[r2SCAN] AlBeB (F-43m): D_calc = 2.57 g/cm³, energy above the lowest-energy combination of other phases = -31 meV atom⁻¹, DOS at the Fermi level = 0.01 per eV per atom
[r2SCAN] delafossite copper scandium oxide (R-3m): D_calc = 4.59 g/cm³, energy above the lowest-energy combination of other phases = 10 meV atom⁻¹, cohesive energy = 5.99 eV atom⁻¹
[r2SCAN] LiGe2 (Cmcm): D_calc = 4.94 g/cm³, energy above the lowest-energy combination of other phases = 201 meV atom⁻¹, cohesive energy = 3.11 eV atom⁻¹, DOS at the Fermi level = 0.28 per eV per atom
[r2SCAN+D4] TiSiAs4O14 (C2): ΔE_f = -1.82 eV atom⁻¹
[r2SCAN+rVV10] Pt5Pr4Ba (Cmcm): spin polarization of the current (negative for minority spin) = 0.0 %, √⟨v_F²⟩ = 5.15 10⁵ m/s, minimum plasma frequency over all directions = 1.91 eV, ρλ product = 16.8 10⁻¹⁶ Ω m², best-axis ρλ product = 11.4 10⁻¹⁶ Ω m², resistivity scaling figure of merit ρ_0 × λ (worst axis) = 62.0 10⁻¹⁶ Ω m²
[r2SCAN] SrZn2 (P6/mmm): D_calc = 4.84 g/cm³, energy above the lowest-energy combination of other phases = -19 meV atom⁻¹, DOS at the Fermi level = 0.71 per eV per atom
[r2SCAN] TaSc3C2 (R-3m) (remark: the magnetic order is undecided): highest magnetic moment on any atom = 0.49 μ_B, saturation magnetisation μ_0M_s = 0.00 T, absolute DOS spin polarization at E_F = 0.0 %, energy of the lowest non-ferromagnetic order relative to the ferromagnetic state = -1 meV per magnetic atom
[HSE06] NaZnBN2 (I-4m2): average volume per atom = 12.0 Å3/atom